First-principles data

r2SCAN run on monoclinic ordered Cs0.5Rb0.5H2N (space group Pm) finished: CBM effective mass = 0.41 m_e
vdW-DF3-opt1 run on rhombohedral CaAgTeI (space group R-3m) finished: CBM effective mass = 0.26 m_e
PBEsol run on orthorhombic ordered Cd0.75Hg0.25S0.75Se0.25 (space group Amm2) finished: CBM effective mass = 0.05 m_e
PBEsol run on triclinic ordered Mg0.6Zn0.4S0.8Te0.2 (space group P1) finished: CBM effective mass = 0.20 m_e
PBEsol run on monoclinic MgCdZnO3 (space group Cm) finished: CBM effective mass = 0.18 m_e
TM run on wolframite-type MgMoO4 finished: CBM effective mass = 1.66 m_e
r2SCAN+rVV10 run on orthorhombic MgMn2Se2Te (space group Imm2) (remark: not the ground state) finished: CBM effective mass = 1.54 m_e
r2SCAN run on tetragonal ordered Cd0.5Hg0.25Zn0.25S (space group P-4m2) finished: CBM effective mass = 0.13 m_e
LDA run on orthorhombic Ca2HgF6 (space group Immm) finished: CBM effective mass = 0.65 m_e
TASK run on cubic Zn3NF3 (space group Pm-3m) finished: CBM effective mass = 0.32 m_e
vdW-DF2 run on KLi2As (space group R-3m) finished: CBM effective mass = 0.16 m_e
HSE06 run on tetragonal AgLiCdSiS4 (space group I-4) finished: CBM effective mass = 0.27 m_e
PBEsol run on orthorhombic SrLuAgSe3 (space group Cmcm) finished: CBM effective mass = 0.63 m_e
HSEsol run on rhombohedral BeCd3S2Te2 (space group R3m) finished: CBM effective mass = 0.16 m_e
HSE06 run on trigonal InGa5P4As2 (space group P3m1) finished: CBM effective mass = 0.10 m_e
AM05 run on monoclinic CsNa2Sc3Se6 (space group Cm) (remark: doubtful) finished: CBM effective mass = 0.79 m_e